First-principles data

[DFT-PBEsol] 4H-ZnS: lowest ω_opt(Γ) (< 0 if imaginary) = 56.89 1/cm, direction-averaged optical dielectric constant = 6.029, n∞ (orientational average) = 2.455, extraordinary minus ordinary refractive index = 0.012; vs measured: ZnS (cubic, F-43m): electronic permittivity = 5.1 (298 K), refractive index = 2.35 (at 633 nm, bulk); ZnS (wurtzite, P63mc): size of the birefringence = 0.02